wurtzite ZnO in P63mc, N on O's site next to Sn on Zn's site, charge +1, Cs symmetry by r2SCAN => average distance between the defect N atom and 3 neighboring Zn atoms 1.964 Å, net μ_spin 0 Bohr magnetons
cyclo[C(O)CCHCHCHCH]* → cyclo[CCCHCHCHCH]* + O* on Ir(100) by RPBE//rev-vdW-DF2 (remark: not checked against measurements) => ΔEr (each adsorbed species calculated separately) -0.58 eV
hexagonal Al3Ir in P63/mmc by PBEsol + non-self-consistent spin-orbit coupling on rescaled r2SCAN geometries (remark: not checked against measurements) => area-normalised bulk conductance in the ballistic limit ([11-20] direction, 300 K) 0.267 ×10¹⁵ S/m²
cubic yttrium(III) oxide, fluorine–silicon complex (F_O–Si_Y), charge 0, on the Y site with 6 O at 2.25 to 2.33 Å, atom: O with 1 Si at 1.71 Å and 3 Y at 2.42 to 2.52 Å, 1.7 Å from the defect by r2SCAN ΔSCF (remark: such values missed their lab check) => O 1s BE shift vs. pristine crystal 0.88 eV, initial-state term of ΔEB(O 1s) (defective minus perfect crystal) 0.79 eV, screening contribution to the O 1s binding-energy shift with respect to the pristine crystal 0.09 eV
monoclinic hafnium dioxide, calcium–vacancy complex (Ca_Hf–v_O), 3-fold Hf-coordinated O site, mean distance 2.08 Å, total magnetic moment 0 μB for q = +2 and 1 μB for q = +1, metastable configuration for q = +1 by HSE06 (remark: one charge is never the lowest (negative U); from an extrapolated curve; such barriers missed their lab check, and real ones can be far lower) => electron capture barrier Eb (classical, CCD, initial charge state q = +2) 0.12 eV
reduced-density amorphous InGaZnO4 (ρ = 5.53 g cm⁻³), O atom (neighbours Ga at 2.01 Å (which has 5 O), In at 2.15 Å (7 O), In at 2.16 Å (5 O), In at 2.49 Å (4 O); 4.29 Å from the defect) at an O vacancy holding one H (charge 0; as H on metal; the missing O was bonded to 1 In, 1 Ga and 1 Zn; nearest metals Ga at 1.7 Å, Zn at 2.2 Å, In at 2.3 Å, Ga at 2.8 Å and Ga at 3.3 Å) by LAK on r2SCAN geometries (remark: a learned potential made the glass; it may ionize in a larger cell; this form is never the stable one in HSE06) => l = 0 component of the spin population in the atom's PAW augmentation sphere 0.009 electrons, p spin population ρp inside the atom's PAW sphere 0.039 electrons
gaseous Ge(MeCp)2, name: bis(methylcyclopentadienyl)germanium by binary-encounter-Bethe (BEB) theory on G0W0 levels//ωB97X-D3(BJ) (remark: not checked against measurements) => total electron ionization cross section at 8 eV 0.112 Å², total electron ionization cross section at 10 eV 1.58 Å², total electron ionization cross section at 12 eV 3.63 Å², total electron ionization cross section at 15 eV 7.66 Å², total electron ionization cross section at 20 eV 15.3 Å², total electron ionization cross section at 30 eV 26.0 Å²
hydroxylated α-Al2O3 (0001) facet with bridge-bonded OH at a surface concentration of 15.3/nm², C atom (in C9H24N3Zr; bonded to 3 H and N; one of 3 alike) of the adsorbed product of the step O-H* + Zr(NEtMe)4 → O-Zr(NEtMe)3* + HNEtMe, coverage 0.73 × 10¹⁴ cm⁻² by HSE06 ΔSCF on r2SCAN+rVV10 geometries (remark: its lab check passed, but had no case like this; the product may have lower forms) => C 1s binding energy (referenced to the vacuum level of the adsorbate-free surface, calibrated to one measured line) 289.36 eV
Ge(SiH3)3-H cluster modelling SiGe, with its Ge-H bond oxidized by H2O2 + HF in aqueous solution, one-step oxidation by 1 molar preassociated etchant with 3 added explicit waters by ωB97M-V/SMD//B3LYP-D4 (remark: this method missed its lab check) => electronic energy of the reactant complex relative to the isolated reactants -23.0 kJ mol⁻¹, product complex (PC) electronic energy relative to infinitely separated reactants -383.5 kJ mol⁻¹
Ru in P63/mmc, cleavage through a sheet of Co on Ru sites in the (0001) plane, 15.79 Co per nm² or 1 per primitive cell of the plane, neutral cell, cut between atomic planes 2.13 Å apart by RPBE on rescaled r2SCAN geometries (remark: not checked against measurements) => W_sep(with Co) − W_sep(pure) per Co atom for rigid cleavage -0.29 eV, maximum traction under rigid separation (estimated at the r2SCAN peak-traction opening) 29.0 GPa, relative change in peak traction compared with the pure crystal, estimated at the r2SCAN peak opening -15.1 %
hydrogen-free diamond(100) (2×1) symmetric-dimer surface, surface C atom (bonded to 3 C, and to O of the adsorbate; 0.1 Å above the adsorbate-free surface's top heavy atom) beside reacted acetylacetone (enol) (split into C5H7O2 (on C) and H (on C)), coverage 0.99 × 10¹⁴ cm⁻² by r2SCAN on r2SCAN+rVV10 geometries (remark: other products may be lower) => ground-state QTAIM charge of C 0.55 e, final-state partial charge on C from Bader analysis, including the charge of the core hole -0.43 e
bare Co(0001) substrate, ordered monolayer of the phosphonic acid C10H6F17O3P (R-PO(OH)2 → RPO3* + H2, R = 1H,1H,2H,2H-perfluorodecyl), surface density 2.72 molecules per nm², 1 in each cell by rev-vdW-DF2 (remark: this kind of calculation missed its lab check; such changes were mostly too negative) => ΔΦ 0.67 eV
Ga-Zn-O in the amorphous phase (Ga:Zn at. ratio 5:1), O atom (bonded to 2 Ga and 1 Zn; 3.13 Å from the defect) at an O vacancy (charge +2; the missing O was bonded to 3 Ga; nearest metals Ga at 1.7 Å, Ga at 2.4 Å, Ga at 2.7 Å, Ga at 2.9 Å and Ga at 3.2 Å) by r2SCAN (remark: such values missed their lab check; a learned potential made the glass) => ¹⁷O quadrupolar coupling constant C_Q 6.30 MHz, asymmetry parameter η of the electric field gradient tensor 0.73
hexagonal ZrB2 (zirconium boride) in P6/mmm, germanium diffusing interstitially by r2SCAN => μ(Ge) in the lowest-energy state 0 Bohr magnetons, ΔV_rel (ground state) 23.8 Å3, shortest Ge-B distance in the lowest-energy state 2.05 Å, shortest Ge-Zr distance in the lowest-energy state 2.63 Å
reaction Ti(CH3CH(CH2)O)(CH3CH(CH3)O)3* → Ti(CH3CH(CH3)O)3* + CH3CH(CH2)O* on Si/Ti-terminated Ti5Si3(0001) by harmonic transition-state theory on r2SCAN+rVV10//rev-vdW-DF2 (remark: the same calculation in rev-vdW-DF2 missed its lab check on barriers; run without spin, with rev-vdW-DF2's change with spin added; the program warned about an electronic state; the barrier may be too low, as DFT didn't follow the whole path) => log10(k1/s⁻¹), forward step, T = 200 °C 9.6, log10(k1/s⁻¹), forward step, T = 300 °C 10.3, log10(k1/s⁻¹), forward step, T = 400 °C 10.7, log10 of the site-normalized backward rate constant in s⁻¹ at unit coverages, 300 °C 0.5
cubic HfN (hafnium mononitride) in Fm-3m, osmium diffusion via vacancies, substitutional on the Hf site, paired with V_Hf by RPBE on r2SCAN geometries (remark: not checked against measurements) => solute–vacancy binding energy (positive = attractive) -0.10 eV
amorphous In-Ga-Zn oxide (In:Ga:Zn = 1:4:1), O atom (neighbours Ga at 1.86 Å (which has 5 O), Ga at 2.05 Å (5 O), In at 2.13 Å (5 O); 1.92 Å from the defect) at an O vacancy (charge +2; the missing O was bonded to 3 Ga; nearest metals Ga at 1.8 Å, Ga at 2.1 Å, Ga at 2.3 Å, In at 2.8 Å and Ga at 3.3 Å), 1 eV broadening, energy scale calibrated to ZnO's measured peak by r2SCAN with a full core hole (remark: not checked against measurements; a learned potential made the glass; includes a lasting rearrangement of the glass) => maximum cross-section σ_max of the 1st of 3 O K-edge absorption peaks 1.05 Mb, cross section at the 2nd of 3 maxima in the O K-edge NEXAFS 0.66 Mb, σ_peak (O K-edge XAS, peak 3 of 3) 0.43 Mb
H diffusion along the coincidence interface between Cu (111) and Ti (0001), 4:3 lattice match, 30° rotation, strains of -0.6% and -0.6% in Ti by PBEsol (remark: the same calculation in r2SCAN missed its lab check; an idealized interface; the defect probably lies lower away from the interface) => ΔE(H_i) relative to the most stable H state there 0.00 eV
Hf0.5Zr0.5O2:(La,P) in the polar Pca2₁ phase, on 3.12% and 3.12% of cation sites respectively, zero stress, one Hf15Zr15LaPO64 special quasirandom structure (SQS) by LDA (remark: not checked against measurements) => mean electronic dielectric constant 5.25
aqueous-phase Ge–Ge cleavage reaction of GeH2(GeH3)-GeH3 (a cluster model for Ge) with F⁻, adduct-free direct pathway, 1 M etchant, 6 added explicit waters by r2SCAN-D4/SMD//B3LYP-D4 (remark: this method missed its lab check; the change with temperature is unreliable; ωB97M-V's barriers for Ge and SiGe are far above those from measured etch rates) => decadic logarithm of the Eyring–Polanyi rate per bond in s⁻¹ at 80 °C with etchant at 1 mol dm⁻³ -9.3
initially bare tetragonal SrTiO3(001), SrO-ended, after replacing 5.0 O per nm² by S, reaction O(surface) + 1/2 S2(g) → S(surface) + 1/2 O2(g), 1.21 nm² surface cell by r2SCAN+rVV10 (remark: not checked against measurements) => average ΔE of reaction over the coverage range from zero to the present coverage 0.92 eV
MoP in P-6m2, free-standing 2.39 nm thick (0001) film, 15 atomic layers, both faces Mo-terminated, 300 K, current along [11-20], by projection on atomic spheres by r2SCAN => ballistic conductance projected onto layer 8 from the top (P), normalised to the total 0.9 %
amorphous In-Ga-Zn oxide (In:Ga:Zn = 1:2:1), Ga atom (bonded to 5 O at 1.89 to 2.06 Å), defect-free, quenched sample 8 by LAK on r2SCAN geometries (remark: such values missed their lab check; a learned potential made the glass) => NQCC C_Q for Ga-71 8.7 MHz
Ga-Zn-O in the amorphous phase (Ga:Zn at. ratio 1:1), O atom (bonded to 2 Ga and 1 Zn; 3.08 Å from the defect) at an O vacancy holding one H (charge -1; as H on metal; the missing O was bonded to 1 Ga and 2 Zn; nearest metals Ga at 1.7 Å, Zn at 2.0 Å, Zn at 2.3 Å, Zn at 2.8 Å and Ga at 3.6 Å) by r2SCAN (remark: such values missed their lab check; a learned potential made the glass; it may ionize in a larger cell; metals trap two of the electrons) => ¹⁷O quadrupolar coupling constant C_Q 4.92 MHz, asymmetry parameter η of the electric field gradient tensor 0.40
4H-carborundum, gallium–gallium complex (Ga_Si–Ga_Si), 4H polytype, charge -1, spin 1/2, on the hexagonal site of Si and the hexagonal site of Si, about Cs symmetry, nucleus: C with 3 Si at 1.85 to 1.87 Å and 1 Ga at 2.03 Å, 3.14 Å from the atom with the most spin, mean of 2 alike by DD-PBE0 on HSE06 geometries => isotropic HFCC for ¹³C 16.6 MHz, dipolar ¹³C hyperfine coupling constant T (A∥ = a_iso + 2T) 12.4 MHz, atomic spin population (Voronoi partitioning) 0.122 electrons
reaction Al(CH3CH(CH2)CH3)* + H* → Al* + CH3CH(CH3)CH3* on Al/Cu-terminated η2-CuAl(001) (axes b < c < a) by rev-vdW-DF2 => TS Al···C distance (bond cleavage) 2.28 Å, forming C-H bond distance at the TS 1.54 Å, magnitude of the TS imaginary frequency with the slab atoms held fixed 1306 cm⁻¹, net atomic Bader charges summed over the adsorbate in the transition state -0.32 e, zero-point energy contribution to the forward activation barrier -0.02 eV
amorphous oxide with a metal composition of In:Ga:Zn = 2:3:1, O atom (of a hydroxyl; neighbours In at 2.29 Å (which has 6 O), In at 2.38 Å (5 O), In at 2.41 Å (6 O); H at 0.983 Å; 0.98 Å from the defect) at interstitial H (charge -1; as a hydroxyl; nearest metals Ga at 2.3 Å, In at 2.8 Å, In at 2.8 Å, In at 2.9 Å and Ga at 2.9 Å) by HSE06 ΔSCF on r2SCAN geometries (remark: a learned potential made the glass; metals trap two of the electrons, and in HSE06 such forms are almost never as stable as charge +1; includes a lasting rearrangement of the glass; without the cell's charged background, about 0.2 eV higher per unit of positive charge) => O 1s chemical shift in binding energy, referenced to the average of all O sites in the defect-free film 0.73 eV
gaseous GeMe3(NSi2H6), name: (disilylamino)trimethylgermane by G0W0@ωB97X-D3(BJ)//ωB97X-D3(BJ) => ionisation energy of occupied level 1, counted from the highest, degenerate levels grouped 9.4 eV, ionisation energy of occupied level 2, counted from the highest, degenerate levels grouped 10.8 eV, ionisation energy of occupied level 3, counted from the highest, degenerate levels grouped 11.2 eV, ionisation energy of occupied level 4, counted from the highest, degenerate levels grouped 11.5 eV, ionisation energy of occupied level 5, counted from the highest, degenerate levels grouped 11.9 eV, ionisation energy of occupied level 6, counted from the highest, degenerate levels grouped 12.3 eV
2H-aluminium nitride, germanium–zirconium complex (Ge_Al–Zr_Al), Q = +1, S = 1/2, point group ~Cs by r2SCAN on HSE06 geometries (remark: this charge is never the stable one) => N↑ − N↓ summed over all Al atoms 0.15 electrons, N↑ − N↓ summed over all Ge atoms 0.03 electrons, N↑ − N↓ summed over all N atoms 0.24 electrons, N↑ − N↓ summed over all Zr atoms 0.58 electrons
unsupported (001) nanosheet comprising 6 cationic layers of m-ZrO2 (P21/c), 2×1 cell, bare, doped with 1 N for O and 1 F for O per 54 Å² cell, dopants in the outermost cation layer by one-shot HSE06 on r2SCAN+rVV10 orbitals and geometries (remark: not checked against measurements; the k-mesh can miss a band edge) => vacuum level on the side nearer the dopants minus the valence band edge energy 8.18 eV, IE (face away from the dopants) 8.48 eV, electron affinity of the surface near the dopants 3.07 eV, depth of the conduction band minimum below the vacuum level of the far face 3.37 eV, computed energy band gap (counting any surface states) 5.11 eV
cubic In2O3 (space group Ia-3) in which Mn replaces 3.12% of the In atoms (9.5×10²⁰ cm⁻³), charge-neutral periodic doping, site bonded to 6 oxygen atoms, cell fixed to the undoped r2SCAN lattice, dopant site symmetry 2, no spin-orbit interaction by r2SCAN (remark: not checked against measurements; another form is close in energy, and other methods may prefer it) => spin magnetic moment per dopant atom 4 Bohr magnetons, spin magnetic moment at the Mn site 3.78 Bohr magnetons, moment carried by the atoms neighbouring manganese 0.01 Bohr magnetons
O vacancy near the Al2O3/In-terminated InP(001) interface, 4.6 Å into the amorphous Al2O3 from interface 1, the upper cation-terminated (001) face of InP against Al2O3, at a site bonded to 3 Al by HSE06 (remark: one site in one model; one charge is only metastable; a charge may be bound only by the small cell; this method missed its lab check) => Fermi level position above the InP VBM where the stable charge state changes between +1 and 0 2.53 eV, thermodynamic transition level (+1/0), energy below the conduction band edge of InP -1.21 eV, Et − Ev (+1/0), a-Al2O3 4.03 eV, CTL (+1/0) depth below the a-Al2O3 CBM 1.40 eV